Calculated properties

Calculations on Cs₃Ho₂Br₉ (R-3c) with r²SCAN+rVV10 (remark: without LO-TO splitting) yield a highest-frequency Γ mode without LO–TO splitting of 199 cm-1.
Calculations on Ag₂CdSiTeS₃ (Cm) with r2SCAN (remark: without LO-TO splitting) yield a highest-frequency Γ mode without LO–TO splitting of 499 cm-1.
Calculations on K₂YNb₅O₁₅ (Cmmm) with r2SCAN (remark: has imaginary modes; without LO-TO splitting) yield a highest-frequency Γ mode without LO–TO splitting of 919 cm-1.
With r²SCAN+rVV10, we obtain for In(TeO3)F (P21/c) (remark: without LO-TO splitting) a highest-frequency Γ mode without LO–TO splitting of 720 cm-1.
With r2SCAN, we obtain for Ag₃Cu₂F₇ (I4/mmm) (remark: has imaginary modes; without LO-TO splitting) a highest-frequency Γ mode without LO–TO splitting of 507 cm-1.
With r²SCAN+rVV10, we obtain for La₃TiSb₅ (P6₃/mcm) (remark: without LO-TO splitting) a highest-frequency Γ mode without LO–TO splitting of 224 cm-1.
With r2SCAN, we obtain for Ag₂Cu₃F₈ (C2/m) (remark: without LO-TO splitting) a highest-frequency Γ mode without LO–TO splitting of 488 cm-1.
Calculations on ScPtAl (Pnma) with r2SCAN (remark: without LO-TO splitting) yield a highest-frequency Γ mode without LO–TO splitting of 342 cm-1.